Calculated properties

Calculations on Al₄CO₄ (space group Cmc2₁) (uniaxially strained by +1% along [100]) with v2-sregTM yield an onset of strong absorption (10 per μm) of 5.192 eV, a reflectance at 589 nm of 9.368 %, a refractive index at 589 nm of 1.882, an extinction coefficient at 589 nm of 0.000, a refractive index at 193 nm of 2.392 and an extinction coefficient at 193 nm of 0.786. When unstrained Al4CO4 (orthorhombic) is measured, the refractive index is 2.01 (at 589 nm, greatest principal value). Calculations on Pb2MgMoO6 (space group C2/m) with PBE0 yield an onset of strong absorption (10 per μm) of 3.931 eV, a reflectance at 589 nm of 19.79 %, a refractive index at 589 nm of 2.603, an extinction coefficient at 589 nm of 0.000, a refractive index at 193 nm of 2.587 and an extinction coefficient at 193 nm of 1.218. With HSEsol, we obtain for chalcopyrite-type CuPN₂ (ε_biax = +2.4% in the (001) plane) an onset of strong absorption (10 per μm) of 4.662 eV, a reflectance at 589 nm of 15.75 %, a refractive index at 589 nm of 2.316, an extinction coefficient at 589 nm of 0.000, a refractive index at 193 nm of 2.560 and an extinction coefficient at 193 nm of 0.921. Calculations on chalcopyrite MgSiP₂ (space group I4̄2d) (uniaxially strained by +1% along [100]) with r2SCAN yield an onset of strong absorption (10 per μm) of 3.090 eV, a reflectance at 589 nm of 27.23 %, a refractive index at 589 nm of 3.183, an extinction coefficient at 589 nm of 0.002, a refractive index at 193 nm of 1.819 and an extinction coefficient at 193 nm of 2.508. With PBEsol, we obtain for Li₈SnGeO₈ (space group Amm2) (+4.5% [010]/[001] shear strain) an onset of strong absorption (10 per μm) of 3.919 eV, a reflectance at 589 nm of 9.565 %, a refractive index at 589 nm of 1.895, an extinction coefficient at 589 nm of 0.000, a refractive index at 193 nm of 2.138 and an extinction coefficient at 193 nm of 0.497. With rev-vdW-DF2, we obtain for AgH₄WNO₄ (space group I4̄) an onset of strong absorption (10 per μm) of 4.303 eV, a reflectance at 589 nm of 9.953 %, a refractive index at 589 nm of 1.922, an extinction coefficient at 589 nm of 0.000, a refractive index at 193 nm of 1.926 and an extinction coefficient at 193 nm of 0.975. With GW (G₀W₀@HSE06), we obtain for AlBiSe (space group Pnma) (cell parameters taken from AlBiTe) an onset of strong absorption (10 per μm) of 2.371 eV, a reflectance at 589 nm of 30.24 %, a refractive index at 589 nm of 3.442, a refractive index at 193 nm of 1.494 and an extinction coefficient at 193 nm of 2.062. Calculations on Ge₂SiN₄ (space group I4̄2d) (+2% [001] uniaxial strain, lateral dimensions fixed) with PBEsol yield an onset of strong absorption (10 per μm) of 4.131 eV, a reflectance at 589 nm of 17.91 %, a refractive index at 589 nm of 2.467, an extinction coefficient at 589 nm of 0.000, a refractive index at 193 nm of 2.783 and an extinction coefficient at 193 nm of 1.117. With HSE06+D3, we obtain for TiSHBr (space group R3m) an onset of strong absorption (10 per μm) of 2.268 eV, a reflectance at 589 nm of 30.13 %, a refractive index at 589 nm of 3.433, an extinction coefficient at 589 nm of 0.066, a refractive index at 193 nm of 1.379 and an extinction coefficient at 193 nm of 1.637. Calculations on BaCo₂F₆ (space group P3̄1m) with PBEsol yield an onset of strong absorption (10 per μm) of 5.873 eV, a reflectance at 589 nm of 4.183 %, a refractive index at 589 nm of 1.514, an extinction coefficient at 589 nm of 0.014, a refractive index at 193 nm of 1.697 and an extinction coefficient at 193 nm of 0.545. Calculations on BaSrTl₂I₆ (space group R3) (uniaxially strained by +4.5% along [0001]) with SCAN yield an onset of strong absorption (10 per μm) of 4.030 eV, a reflectance at 589 nm of 12.46 %, a refractive index at 589 nm of 2.091, an extinction coefficient at 589 nm of 0.000, a refractive index at 193 nm of 1.470 and an extinction coefficient at 193 nm of 1.320. With HSEsol, we obtain for Ca2Ga2O5 (space group Ima2) an onset of strong absorption (10 per μm) of 5.459 eV, a reflectance at 589 nm of 8.970 %, a refractive index at 589 nm of 1.855, an extinction coefficient at 589 nm of 0.000, a refractive index at 193 nm of 2.157 and an extinction coefficient at 193 nm of 0.265.